First-principles data

At the HSE06@PBE level, the (0001) surface of beta-Si3N4 [P63/m] (7.3 Å film) shows a calculated Eg of 3.30 eV. In the lab, bulk Si3N4 (amorphous) shows a band gap of 5.0 eV (298 K).